Calculated properties

- fluorine substituting for oxygen in amorphous InGaZnO4 with a low density of 4.75 g/cm³, net charge +1, threefold-coordinated fluoride, F–Ga distance 1.96 Å, F–In distances 2.20 and 2.56 Å: r²SCAN (remark: a learned potential made the glass) highest harmonic wavenumber of the defect's atoms, with the host held 361 cm-1, Bader charge of that F -0.80 e
- interstitial O in amorphous In-Ga-Zn-O with an In:Ga:Zn atomic ratio of 3:1:1, charge -2, as an oxide ion, with O bonded to In at 2.10 Å, In at 2.11 Å, In at 2.12 Å: r²SCAN (remark: a learned potential made the glass) highest harmonic wavenumber of the defect's atoms, with the host held 584 cm-1, Bader charge of that O -1.28 e